Ti2NbAl9 (C2/m, no. 12), Ge_Al defect (site 2 of 5), 1 out of 27; PBEsol; substitution energy: -0.1 eV
Pt7Ag5 (Pmm2, no. 25), Au_Pt defect (site 1 of 5), 1 out of 21; r²SCAN; unit cell dimension a: 2.781 angstrom; lattice constant b: 8.451 angstrom; lattice parameter c: 8.175 angstrom; mean dopant-site bond length (CN = 12): 2.851 angstrom; per-atom volume change ΔV/V_0: 0.386 %
WSeO6 (P312, no. 149); r²SCAN; atomic volume: 10 Å³ per atom
Ru3Co6Cu5 (P3m1, no. 156), Ag_Ru defect (site 2 of 3), doped with 16.7% silver; PBEsol (remark: doubtful); N(E) within ~0.4 eV of E_F: 0.913 states/eV per atom; degree of spin polarisation around E_F: -26.78 %; largest local magnetic moment (spin contribution): 1.637 μ_B
CaCo2SiP (I4mm, no. 107); HSE06; N(E) within ~0.4 eV of E_F: 0.229 states/eV per atom
rhombohedral barium metatitanate, Mg_Ti defect, 1 out of 7; r²SCAN; substitution energy: 5.9 eV
KAlS2 (C2/c, no. 15), neutral V_S defect, 32-atom host supercell, chemical potentials taken from the elemental phases; optPBE-vdW (remark: doubtful: it includes the strain energy of another functional's geometry); formation enthalpy: 3.6 eV
Ba2CdS3 (Pnma), Ca substituting for Ba (10-fold site), 1 in 16; HSE06; calculated largest gap near E_F: 3.154 eV; calculated ε(lowest unoccupied) − ε(highest occupied): 3.154 eV
alpha-strontium metasilicate, Ca_Sr defect (site 2 of 2), 1 out of 6; vdW-DF-C09 (remark: doubtful: it includes the strain energy of another functional's geometry); substitution energy: 0.2 eV
KTlO2 (R-3m, no. 166), Cd_Tl defect, 1 out of 13; LDA (remark: doubtful: it includes the strain energy of another functional's geometry); substitution energy: 0.8 eV
Ta4Mo (I4/m, no. 87), (100) face, 10.9 Å thick layer; r²SCAN+D3(BJ); surface energy: 3.5 J/m^2
Ca2Cu4ZnSi3 (P-4m2, no. 115), neutral Cu_Si defect (4-fold site), 30-atom supercell; r²SCAN; mean outward relaxation of the nearest neighbours around the defect: 0.063 angstrom; displacement d_max of the most displaced host atom: 0.081 angstrom
Hg6Cd2Se3STe4 (Pm); PET-OMat-S (machine-learned potential); incompressibility: 37 GPa
YbGd2In3 (P-3m1, no. 164); PBEsol (remark: doubtful); N(E) within ~0.4 eV of E_F: 2.596 states/eV per atom; degree of spin polarisation around E_F: -23.62 %
Ga6Te3SeS2 (Cm, no. 8), Sn_Ga defect (site 4 of 6), 1 out of 18; r²SCAN+D3(BJ) (remark: doubtful); substitution energy: 1.4 eV
MoVW2Se8 (P2, no. 3); PBEsol+DMFT; largest persistent d-electron local moment in the paramagnet: 0.372 μ_B; instantaneous d-shell moment (maximum over sites): 1.847 μ_B; quasiparticle mass enhancement factor m*/m_b: 1.166